Computed values

OFR2 run on F6PbRbRh [#216], P = 4 GPa finished: electron effective mass = 0.89 m_e
LMBJ run on AgAlNaS4Tl [#82] finished: electron effective mass = 0.57 m_e
rVV10 run on C2H8MgN2O4S2 [#14], P = 8 GPa finished: electron effective mass = 1.16 m_e
PBEsol run on Br5ClHfRb2 [#107] (remark: doubtful) finished: electron effective mass = 1.20 m_e
PBEsol run on Mn3Mg3Se2Te4 [Cm] finished: electron effective mass = 2.60 m_e
r2SCAN run on zircon-type lanthanum vanadate, uniaxial ε_[100] = +2%, ε⊥ = 0 finished: electron effective mass = 1.26 m_e
PBEsol+U run on Be2STe3Zn2 [#25], P = 2 GPa finished: electron effective mass = 0.37 m_e
AK13 run on AlGa7Se6Te2 [#156], uniaxial ε_[1-100] = +2%, ε⊥ = 0 finished: electron effective mass = 0.61 m_e
r2SCAN run on In2Se5 [Cc] finished: electron effective mass = 0.31 m_e
r2SCAN run on As2Be [#15], under biaxial strain of -0.8% in the (001) plane (remark: doubtful) finished: electron effective mass = 0.40 m_e
revTPSS run on MoO8WZr [#8], P = 3 GPa finished: electron effective mass = 1.09 m_e
PBEsol run on Al4GaSb5 [#119] finished: electron effective mass = 0.11 m_e
LDA run on C10H8Br2I2N2Pd [#2] (remark: doubtful) finished: electron effective mass = 2.83 m_e
HLE17 run on AsInS2 [#160] finished: electron effective mass = 0.52 m_e
HSE06 run on IrNbO6Pb2 [#225], in the Ba2NbIrO6 lattice finished: electron effective mass = 0.29 m_e
r2SCAN run on Ag2AlGaSe6Zn2 [#1], uniaxial ε_[010] = -4.5%, ε⊥ = 0 finished: electron effective mass = 0.14 m_e
HSE06 run on AgAlTe2 [Pna21] finished: electron effective mass = 0.14 m_e
rev-vdW-DF2 run on Br2H6SSe [#160], under biaxial strain of +0.5% in the (0001) plane (remark: doubtful) finished: electron effective mass = 0.53 m_e
PBEsol run on lithium ytterbium oxide [#141] finished: electron effective mass = 0.44 m_e
HSE06+D3 run on C16H12O2 [#4] (remark: doubtful) finished: electron effective mass = 4.48 m_e
r2SCAN run on Al3GaBP5 [Cm], +2% uniaxial strain along [001], other dimensions held finished: electron effective mass = 0.34 m_e
PBEsol+SOC run on Cl6PuRb2 [#164] (remark: doubtful: the gap is so narrow that the bands may be inverted) finished: electron effective mass = 5.25 m_e
r2SCAN run on AsBeK4P [#160] finished: electron effective mass = 0.31 m_e
PBEsol run on Ba3O7Ti2 [#44], -3% biaxial strain in (010), no Poisson relaxation finished: electron effective mass = 0.58 m_e